DFT results

crystal  space group  case  method  remark  ΔE_sub [eV]
Ta3W3Mo2  No. 38  vanadium replacing Ta (next to 2 Mo, 2 Ta and 4 W), 1 in 12  HSE  -  0.08
L12 MnNi3  -  Pd_Mn, 1 in 8  GGA-PBEsol  -  0.92
Pb3O4  P42/mbc  P substituting for Pb (3-fold site), 1 in 12  GGA-PBEsol  -  -0.85
ordered Sn0.2Ge0.2Si0.6  No. 166  Sb_Sn, 1 in 6  r²SCAN+SOC  doubtful: it includes the strain energy of another functional's geometry  0.63